Computed values

crystal & symmetry & case & functional & result \\
\hline
NaFe$_{3}$(SO$_{4}$)$_{2}$(OH)$_{6}$ & C2, no. 5 & neutral missing S atom, S-rich & r2SCAN+U & defect formation energy without geometry optimisation 14.82 eV; change in net magnetisation 0.0 Bohr magnetons \\
Mg$_{2}$B$_{25}$ & P$\bar{4}$n2, no. 118 & neutral missing Mg atom, site 2c at 0 0.5 0.25, Mg-rich & r2SCAN & defect formation energy without geometry optimisation 3.09 eV; change in net magnetisation -1.7 Bohr magnetons \\
BaNi2Al9 & P6/mmm & neutral Al vacancy, site 3f at 0.5 0 0, Al-rich & r2SCAN & defect formation energy without geometry optimisation 0.90 eV; change in net magnetisation 0.0 Bohr magnetons \\
MgCdGe$_{2}$P$_{4}$ & I$\bar{4}$, no. 82 & neutral missing Mg atom, Mg-rich & r2SCAN & defect formation energy without geometry optimisation 4.56 eV \\